Crystal, Space group, Theory, Result
Cu3Ga2Al9O18, P-1, r2SCAN, mean atomic volume 10 Å^3/atom
Mg2Dy15I15Cl32, P1, optB86b-vdW, ΔH_f -2.1 eV atom⁻¹
indium gallium oxide InGa3O6, Cm, r2SCAN, ΔH_f -2.0 eV atom⁻¹
lead fluoride PbF3, P42/m, HSE06+D3, calculated band-gap energy 3.6 eV